{"formula": "InMnGaCl6", "sg": "P312, No. 149", "case": "ferromagnetic (0001) planes stacked antiferromagnetically", "xc": "vdW-DF-C09", "remark": "doubtful: it includes the strain energy of another functional's geometry", "ΔE vs. FM start [meV per Mn atom]": -1.79}
{"formula": "Mg2MnCl6", "sg": "C2/m, No. 12", "case": "ferromagnetic (110) planes stacked antiferromagnetically", "xc": "DFT-LDA", "remark": "doubtful: it includes the strain energy of another functional's geometry", "ΔE vs. FM start [meV per Mn atom]": -13.27}
{"formula": "Mn3Pd5", "sg": "P4/mmm, No. 123", "case": "spin-unpolarized", "xc": "revTPSS", "remark": "doubtful: it includes the strain energy of another functional's geometry", "ΔE vs. FM start [meV per Mn atom]": 1047}
{"formula": "Cd4MnS4Se", "sg": "I-4, No. 82", "case": "spin-unpolarized", "xc": "rVV10+U", "remark": "doubtful: it includes the strain energy of another functional's geometry", "ΔE vs. FM start [meV per Mn atom]": 4129}
{"formula": "MnZnS2", "sg": "P3m1", "case": "no spin", "xc": "SCAN", "ΔE vs. FM start [meV per Mn atom]": 2113}
{"formula": "MgMnSn", "sg": "P4/nmm", "case": "no spin", "xc": "r2SCAN meta-GGA", "remark": "doubtful: it includes the strain energy of another functional's geometry", "ΔE vs. FM start [meV per Mn atom]": 1307}
{"formula": "MnTcF6", "sg": "Fm-3m, No. 225", "case": "spin-unpolarized", "xc": "LDA+U", "remark": "doubtful: it includes the strain energy of another functional's geometry", "ΔE vs. FM start [meV per Mn atom]": 3720}
{"formula": "Zr2MnS4", "sg": "Fd-3m", "case": "no spin", "xc": "r2SCAN meta-GGA", "remark": "doubtful: it includes the strain energy of another functional's geometry", "ΔE vs. FM start [meV per Mn atom]": 2484}
{"formula": "Mn3Al2B2", "sg": "Cmmm, No. 65", "case": "spin-unpolarized", "xc": "HISS", "remark": "doubtful: it includes the strain energy of another functional's geometry", "ΔE vs. FM start [meV per Mn atom]": 740.4}
{"formula": "MnPd11", "sg": "Immm, No. 71", "case": "ferromagnetic (001) planes stacked antiferromagnetically", "xc": "r2SCAN meta-GGA", "remark": "doubtful: it includes the strain energy of another functional's geometry", "ΔE vs. FM start [meV per Mn atom]": 50.64}
{"formula": "Mn2Pd3Al", "sg": "P4mm, No. 99", "case": "ferromagnetic (001) planes stacked antiferromagnetically", "xc": "r2SCAN meta-GGA", "remark": "doubtful: it includes the strain energy of another functional's geometry", "ΔE vs. FM start [meV per Mn atom]": -14.35}
{"formula": "MnGaGe", "sg": "P4/nmm", "case": "no spin", "xc": "r²SCAN-L", "remark": "doubtful: it includes the strain energy of another functional's geometry", "ΔE vs. FM start [meV per Mn atom]": 440.5}
{"formula": "Mn3ZnC2", "sg": "P6_3/mmc, No. 194", "case": "spin-unpolarized", "xc": "AM05", "remark": "doubtful: it includes the strain energy of another functional's geometry", "ΔE vs. FM start [meV per Mn atom]": 142.7}
{"formula": "Na2HgMnCl6", "sg": "R3, No. 146", "case": "spin-unpolarized", "xc": "GGA-PBEsol", "ΔE vs. FM start [meV per Mn atom]": 1892}
{"formula": "LaMnAl6", "sg": "P4/mmm, No. 123", "case": "ferromagnetic (001) planes stacked antiferromagnetically", "xc": "MS-B86bl", "remark": "doubtful: it includes the strain energy of another functional's geometry", "ΔE vs. FM start [meV per Mn atom]": 18.74}
{"formula": "K2AgMnBr6", "sg": "C2/m, No. 12", "case": "spin-unpolarized", "xc": "r2SCAN meta-GGA", "ΔE vs. FM start [meV per Mn atom]": 3184}
{"formula": "manganese tribromide", "sg": "R-3, No. 148", "case": "spin-unpolarized", "xc": "optPBE-vdW", "ΔE vs. FM start [meV per Mn atom]": 1200}
{"formula": "MnF3", "sg": "Pm-3m", "case": "spins alternating (001) planes", "xc": "r2SCAN meta-GGA", "remark": "doubtful: it includes the strain energy of another functional's geometry", "ΔE vs. FM start [meV per Mn atom]": 121.3}
{"formula": "ZnCdMnNbO6", "sg": "P1", "case": "spins alternating (010) planes", "xc": "r²SCAN+rVV10", "remark": "doubtful: it includes the strain energy of another functional's geometry", "ΔE vs. FM start [meV per Mn atom]": -4.40}
{"formula": "Mn6Bi2P", "sg": "P-62m, No. 189", "case": "ferromagnetic (0001) planes stacked antiferromagnetically", "xc": "r2SCAN meta-GGA", "remark": "doubtful", "ΔE vs. FM start [meV per Mn atom]": 34.02}
{"formula": "PbMn2F6", "sg": "P-31m", "case": "no spin", "xc": "LDA+U", "ΔE vs. FM start [meV per Mn atom]": 4207}
{"formula": "CdMnSSe", "sg": "Pmm2, No. 25", "case": "spin-unpolarized", "xc": "HSE06 hybrid DFT", "remark": "doubtful: it includes the strain energy of another functional's geometry", "ΔE vs. FM start [meV per Mn atom]": 3947}
{"formula": "Mn5Pt4Au", "sg": "P4/mmm, No. 123", "case": "spin-unpolarized", "xc": "DFT-LDA", "remark": "doubtful: it includes the strain energy of another functional's geometry", "ΔE vs. FM start [meV per Mn atom]": -49.45}
{"formula": "ScMn2B6", "sg": "Immm, No. 71", "case": "spin-unpolarized", "xc": "DFT-LDA", "remark": "doubtful: it includes the strain energy of another functional's geometry", "ΔE vs. FM start [meV per Mn atom]": -56.55}
{"formula": "MnO4", "sg": "P2/m, No. 10", "case": "ferromagnetic (100) planes stacked antiferromagnetically", "xc": "DFT-LDA", "remark": "doubtful: it includes the strain energy of another functional's geometry", "ΔE vs. FM start [meV per Mn atom]": -82.32}
{"formula": "Na2MnF6", "sg": "P-31m", "case": "spins alternating (11-20) planes", "xc": "TM", "remark": "doubtful: it includes the strain energy of another functional's geometry", "ΔE vs. FM start [meV per Mn atom]": -3.16}
{"formula": "MnHg3Se4", "sg": "P-43m, No. 215", "case": "ferromagnetic (110) planes stacked antiferromagnetically", "xc": "WC", "remark": "doubtful: it includes the strain energy of another functional's geometry", "ΔE vs. FM start [meV per Mn atom]": -21.85}
{"formula": "manganese monogermanide", "sg": "P6/mmm, No. 191", "case": "ferromagnetic (0001) planes stacked antiferromagnetically", "xc": "LDA+SOC", "remark": "doubtful: it includes the strain energy of another functional's geometry", "ΔE vs. FM start [meV per Mn atom]": 14.47}
{"formula": "MnGe2", "sg": "P4/mmm, No. 123", "case": "ferromagnetic (100) planes stacked antiferromagnetically", "xc": "TM", "remark": "doubtful: it includes the strain energy of another functional's geometry", "ΔE vs. FM start [meV per Mn atom]": 52.32}
{"formula": "Mn2Ga3", "sg": "P-3m1, No. 164", "case": "spin-unpolarized", "xc": "RPA@PBEsol", "remark": "doubtful: it includes the strain energy of another functional's geometry", "ΔE vs. FM start [meV per Mn atom]": 180.0}
{"formula": "Ba2MnZn2As2O2", "sg": "I4/mmm, No. 139", "case": "ferromagnetic (101) planes stacked antiferromagnetically", "xc": "WC", "remark": "doubtful: it includes the strain energy of another functional's geometry", "ΔE vs. FM start [meV per Mn atom]": 25.71}
{"formula": "MnPd8", "sg": "I4/mmm", "case": "spins alternating (001) planes", "xc": "GGA-PBEsol", "remark": "doubtful", "ΔE vs. FM start [meV per Mn atom]": -37.99}